Computed values

Calculations on the reaction N2H4 → NHNH2* + H* (dissociative adsorption) on pristine Ag(111) surface (slab model with a 1.15 nm² lateral cell) with r²SCAN+rVV10 yield a Bader partial charge of the reacting silver atom at the transition state of 0.17 e, a Bader partial charge of the reacting nitrogen atom at the transition state of -0.51 e and a Bader partial charge of the reacting hydrogen atom at the transition state of -0.12 e.